Computed values

| Crystal | Space group | System | Method | RPBE band gap [eV] |
|---|---|---|---|---|
| Mg₂NCl | R3̄m | compare: mixture | RPBE | 2.13 |